Task: estimate the r2SCAN+SOC result for N1 O1 Ta1 (space group No. 12) (-2.4% equibiaxial strain in (100)).
Answer: energy difference ΔE with respect to the unstrained lattice 17.89 meV/atom and average in-plane stress (σ$_{xx}$ + σ$_{yy}$)/2 (tensile > 0) -8.833 GPa

Task: estimate the r2SCAN result for Al1 Ga1 In3 N5 (space group No. 160) (+1.5% equibiaxial strain in (10$\bar{1}$0)).
Answer: energy difference ΔE with respect to the unstrained lattice 5.570 meV/atom and average in-plane stress (σ$_{xx}$ + σ$_{yy}$)/2 (tensile > 0) 4.304 GPa